Formula; Space group; System; measured; Theory; Remark; Result
wurtzite zinc sulfide; P6_3mc; -; ZnS (cubic, F-43m): electronic permittivity = 5.13; PBEsol; -; "lowest Γ-point phonon frequency excluding acoustic modes (imaginary reported as negative) 69.03 cm-1; ε_∞ (isotropic average) 5.992"
TaTiO4; P-4m2; at 2.5 GPa; -; PBEsol; -; "density of states within about 0.2 eV of the Fermi energy 0.737 states/eV per atom; spin polarization P close to the Fermi level 81.14 %; largest local magnetic moment (spin contribution) 0.663 μB"
V2Fe3CoGa2; R3m; -; -; MACE-MPA-0 (machine-learned potential); without LO-TO splitting; highest-frequency Γ mode without LO–TO splitting 264 cm-1
ZnCo2S4; Fd-3m; +2% uniaxial strain along [001]; -; PET-MAD-S 1.6+D3(BJ) (machine-learned potential); -; mean atomic volume 15.5 A^3/atom